{"compound": "Mg2TiNi2", "space_group": "I4mm", "system": "(001) surface", "method": "RPBE", "E_ads(H) from RPBE [eV]": -0.09, "CO adsorption energy (RPBE) [eV]": -0.54, "RPBE-calculated ΔE_ads(H) − ΔE_ads(CO) [eV]": 0.45}
{"compound": "Rh2GeBi (100) surface", "space_group": "P21/c", "method": "RPBE", "E_ads(H) from RPBE [eV]": 0.05, "CH3 adsorption energy (RPBE) [eV]": 1.33, "RPBE-calculated ΔE_ads(H) − ΔE_ads(CH3) [eV]": -1.28}
{"compound": "Pd6As2Te (0001) surface", "space_group": "P-62m", "method": "RPBE", "E_ads(H) from RPBE [eV]": 0.29, "E_ads(S) from RPBE [eV]": -0.18, "RPBE adsorption energy of H relative to that of S [eV]": 0.46}
{"compound": "TcNi3Ge4 (011) surface", "space_group": "Pm", "method": "RPBE", "E_ads(H) from RPBE [eV]": -0.36}
{"compound": "HfPtAl (11-21) surface", "space_group": "P-62m", "method": "RPBE", "E_ads(H) from RPBE [eV]": -0.70, "CO adsorption energy (RPBE) [eV]": -1.51, "RPBE-calculated ΔE_ads(H) − ΔE_ads(CO) [eV]": 0.80}
{"compound": "ZrVGe (001) surface", "space_group": "I4/mmm", "method": "RPBE", "E_ads(H) from RPBE [eV]": -0.35}
{"compound": "MgPdZn2 (112) surface", "space_group": "I4/mmm", "method": "RPBE", "E_ads(H) from RPBE [eV]": 0.03, "CO adsorption energy (RPBE) [eV]": -0.45, "RPBE-calculated ΔE_ads(H) − ΔE_ads(CO) [eV]": 0.49}
{"compound": "AcPt2Si2 (112) surface", "space_group": "P4/nmm", "method": "RPBE", "E_ads(H) from RPBE [eV]": -0.39}